Simulation summary

pristine monoclinic HfO2(-111), surface Hf atom (bonded to H and 6 O; 0.8 Å below the adsorbate-free surface's top heavy atom) beside reacted SiH4 (split into SiH3 (on O) and H (on Hf)), θ = 0.76 nm⁻² by r2SCAN+rVV10 (remark: other products may be lower) -> d_Hf-H 1.87 Å, shortest Hf–O bond 2.09 Å, max. Hf-O bond distance 2.32 Å